Computed values

With PBE+rVV10L, we obtain for the (010) surface of Ti3MoCN (No. 44) (6.3 Å film) (remark: doubtful: it includes the strain energy of another functional's geometry) a surface energy of 2.21 J/m².
Calculations on ordered Ga0.2Al0.8P (No. 44) with r²SCAN yield a hole mass (harmonic mean over directions) of 0.337 m_e.
With PBEsol, we obtain for Ga2AlNP2 (No. 44) a longitudinal speed of sound in a polycrystal of 6.805 km/s, a transverse speed of sound in a polycrystal of 3.850 km/s and an elastic Debye temperature of 499.8 K.
Calculations on the (11-20) surface of MgS2 (No. 166) (3.9 Å film) with r²SCAN (remark: doubtful: it includes the strain energy of another functional's geometry) yield a surface energy of 0.53 J/m².
With PBE0@PBE, we obtain for a Zn substitutional on Cd in rock-salt cadmium sulfide (1 in 16) a calculated widest gap near the Fermi level of 1.789 eV and a calculated gap between filled and empty levels of 1.789 eV. When undoped CdS (wurtzite, zincblende) is measured, the band gap is 2.42 eV (300 K, direct).
With PBEsol, we obtain for the (100) surface of FeSbAs (No. 31) (6.0 Å film) (remark: doubtful) a work function of 4.44 eV.
Calculations on the (100) surface of D022 niobium trialuminide (5.8 Å film) with PBE yield a density of states within about 0.2 eV of the Fermi level of 0.669 states/eV per atom.
With HSE06@PBE, we obtain for an isolated sheet of ReAg2Cl6 (No. 148) (2 layers) an electron affinity of 4.76 eV.
With r2SCAN+rVV10, we obtain for TiAsCl (No. 156) a bulk modulus of 32 GPa.
With PET-OMat-S (machine-learned potential), we obtain for WCu5 (No. 182) a volume of 12.7 Å³ per atom.
With PBEsol, we obtain for ordered GaTe0.5Se0.5 (No. 166) a formation energy of -0.32 eV per atom.
Calculations on a sheet of Sb2Te3 (R-3m) (2 layers) with PET-OMAD-S+D3(BJ) (machine-learned potential) yield a cleavage energy of 0.82 J/m².
Calculations on an Au substitutional on Pd (site 2 of 3) in Y3Pd4 (No. 148) (1 in 16) with optB88-vdW (remark: doubtful: it includes the strain energy of another functional's geometry) yield a substitution energy of 0.16 eV.
With PBE, we obtain for a neutral O vacancy (site 1 of 4) in Sn2GeSiO8 (C2) (24-atom cell) a calculated widest gap near the Fermi level of 2.674 eV and a calculated gap between filled and empty levels of 2.674 eV.
Calculations on an In substitutional on Ir (site 2 of 2) in RhIr3O8 (No. 65) (1 in 6) with PET-MAD-S 1.6 (machine-learned potential) yield a substitution energy of -1.01 eV.
With MACE-MPA-0 (machine-learned potential), we obtain for a Sb substitutional on Se in a sheet of ordered AlSe0.5S0.5 (1 in 9) a substitution energy of 2.35 eV.
Calculations on a Bi substitutional on Ge in hexagonal germanium dioxide (11.1% Bi) with PBEsol yield a net spin moment of the cell of 1 μB and a largest spin moment on one atom of 0.193 μB.
Calculations on the (110) surface of vacancy-ordered double perovskite cesium hexachlorostannate (7.3 Å film) with HSE06@PBE yield a calculated smallest direct gap of 4.325 eV. In experiments on bulk Cs2SnCl6 (vacancy-ordered double perovskite, Fm-3m), the band gap is 3.9 eV.
With revPBE, we obtain for ZrSn3O8 (No. 121) (remark: doubtful: it includes the strain energy of another functional's geometry) a formation energy of -1.78 eV per atom.
With PBEsol, we obtain for an Y substitutional on Zr in cadmium zirconate (CdZrO3) (No. 161) (1 in 6) a lattice constant a of 5.569 Å, a lattice constant c of 14.70 Å, a mean distance from the doped site to its 6 nearest neighbours of 2.244 Å and a change in volume per atom of 1.982 %.
Calculations on the (11-20) surface of Al3Sb2As (No. 156) (6.4 Å film) with PBE yield an ionization potential of 5.05 eV.
Calculations on the (010) surface of V2HfTa2C5 (No. 71) (4.4 Å film) with PBE (remark: doubtful: it includes the strain energy of another functional's geometry) yield a surface energy of 1.61 J/m².
With optB86b-vdW, we obtain for the (001) surface of B19 WIr (Pmma) (14.6 Å film) (remark: doubtful: it includes the strain energy of another functional's geometry) a surface energy of 2.90 J/m².
With PBEsol, we obtain for the (110) surface of Ni2CuZn (No. 225) (4.0 Å film) a mean distance to the nearest neighbour of 2.407 Å, a distance between the film's outermost nuclei of 2.507 Å and a shortest distance between two atoms of 2.398 Å.